Calculated properties

- CsAlS2 [C2/c, No. 15]: GGA-PBE E_f -1.35 eV per atom